First-principles data

## NaAgTl2F6 (R3), Br substituting for F (2-fold site), 1 in 18
OFR2 results
remark: doubtful: it includes the strain energy of another functional's geometry
substitution energy: 1.44 eV

## rutile GeO2, Ge-site Ru (RuGe), on 1 of 16 sublattice sites
r²SCAN results
substitution energy: 2.18 eV

## TeAsCl, Cl-site S (SCl) in a sheet, on 1 of 12 sublattice sites
LDA results
remark: doubtful: it includes the strain energy of another functional's geometry
substitution energy: 1.73 eV

## Fe2CoGe (F-43m), Mo substituting for Ge, 1 in 8
r²SCAN results
substitution energy: 0.72 eV

## delta-WN, W-site Zr (ZrW), on 1 of 18 sublattice sites
PBEsol results
substitution energy: -3.40 eV

## L12 Pt3Cr, Cr-site Rh (RhCr), on 1 of 8 sublattice sites
PBEsol results
remark: doubtful
substitution energy: 1.16 eV

## Ca2Mg3Zn (R-3m), Au substituting for Zn, 1 in 4
LDA results
remark: doubtful: it includes the strain energy of another functional's geometry
substitution energy: -1.27 eV

## In2Au (Fm-3m), In-site Ir (IrIn), on 1 of 16 sublattice sites
r²SCAN results
remark: doubtful
substitution energy: 2.05 eV

## Pb2STe (P1), Se substituting for S (site 2 of 3), 1 in 6
SevenNet-l3i5 (machine-learned potential) results
substitution energy: -0.10 eV

## PtSn2HfSe8, Sn-site Sb (SbSn) (site 2 of 2) in a sheet, on 1 of 6 sublattice sites
r²SCAN+D3(BJ)-ATM results
substitution energy: 0.93 eV

## H6AlO4I (C2/c), Si substituting for Al, 1 in 4
r²SCAN results
substitution energy: 5.08 eV

## Al3GaSc2N6 (P4mm), Al-site In (InAl) (site 3 of 3), on 1 of 12 sublattice sites
r²SCAN results
substitution energy: 3.29 eV

## AgLaMg2 (F-43m), La-site Y (YLa), on 1 of 8 sublattice sites
PET-OMat-S (machine-learned potential) results
substitution energy: 0.07 eV

## AlGa2In3As6 (P1), As-site S (SAs) (site 1 of 3), on 1 of 18 sublattice sites
HSE06 results
remark: doubtful
substitution energy: 0.55 eV

## ordered Hf0.5Zr0.5S1.25Te0.75, S-site Cl (ClS) (site 3 of 5) in a sheet, on 1 of 15 sublattice sites
r²SCAN results
substitution energy: -0.31 eV

## La2Cu2O5 (Pbam), Cd substituting for Cu, 1 in 8
HSE06 results
remark: doubtful: it includes the strain energy of another functional's geometry
substitution energy: -0.06 eV

## ZnNi4U (F-43m), Zn-site In (InZn), on 1 of 4 sublattice sites
PBEsol+SOC results
substitution energy: 0.27 eV

## Ag3PSe4 (Pmn2_1), P-site Pd (PdP), on 1 of 4 sublattice sites
PBEsol results
substitution energy: 1.02 eV

## Heusler AlRu2Nb, Ru-site Mo (MoRu), on 1 of 16 sublattice sites
r²SCAN results
substitution energy: 1.94 eV

## L12 Co3Ta, Ta-site Cu (CuTa), on 1 of 8 sublattice sites
r²SCAN results
substitution energy: 1.01 eV

## PbK2O3 (Cmc2_1), O-site P (PO) (next to 2 Pb), on 1 of 18 sublattice sites
r²SCAN results
substitution energy: 4.12 eV

## ZrCu2Te3 (C2/m), Te-site P (PTe) (next to 2 Cu and 2 Zr), on 1 of 12 sublattice sites
HSE06 results
remark: doubtful: it includes the strain energy of another functional's geometry
substitution energy: 1.08 eV

## Zn3CdMg2S6 (Cm), S-site Br (BrS) (next to 2 Cd and 2 Zn), on 1 of 12 sublattice sites
r²SCAN results
substitution energy: 1.87 eV

## C15 Co2Nb (Fd-3m), Nb-site Pb (PbNb), on 1 of 8 sublattice sites
MACE-MPA-0 (machine-learned potential) results
substitution energy: 1.72 eV

## Mg2SiO4 (Cmc2_1), Si-site Sn (SnSi), on 1 of 6 sublattice sites
r²SCAN results
substitution energy: 3.71 eV

## TaNbRu4Rh2 (P4/mmm), W substituting for Nb, 1 in 4
HSE06 results
substitution energy: 0.74 eV

## Ti5Se4 (I4/m), Se-site Cl (ClSe), on 1 of 12 sublattice sites
r²SCAN results
substitution energy: 0.75 eV

## Al2Ag6La (P4/mmm), Al-site Ga (GaAl), on 1 of 8 sublattice sites
r²SCAN results
substitution energy: -0.18 eV

## GaN, Ga-site Sb (SbGa), on 1 of 18 sublattice sites
r²SCAN results
substitution energy: 4.95 eV

## ZnHgCdS3 (Pmm2), Zn-site Au (AuZn) (site 2 of 2), on 1 of 4 sublattice sites
r²SCAN-L results
remark: doubtful: it includes the strain energy of another functional's geometry
substitution energy: 2.64 eV

## Al4RhIr2Ti (R-3m), Al-site Ga (GaAl) (8-fold site), on 1 of 16 sublattice sites
HSE06 results
remark: not the ground state; doubtful: it includes the strain energy of another functional's geometry
substitution energy: 0.36 eV

## GaNb2C MAX phase, Ga-site As (AsGa), on 1 of 8 sublattice sites
rMS-RPBEl results
remark: doubtful: it includes the strain energy of another functional's geometry
substitution energy: 0.11 eV